Task: estimate the r2SCAN+rVV10 result for a surface C atom (bonded to 3 H, and to C of the adsorbate; 1.4 Å below the adsorbate-free surface's top heavy atom) beside reacted hexafluoroacetylacetone (enol) (turned into C6H5F6O2 (with CH3 from the slab, on Si)) on low-cristobalite SiO2 (101) facet carrying trimethylsilyloxy groups at 2.4/nm² and OH at 2.4/nm² (surface concentration Γ = 0.61 nm⁻²) (remark: one of several forms of this termination; other products may be lower).
Answer: C-H bond distance 1.09 Å and C–C bond length to the adsorbate 1.52 Å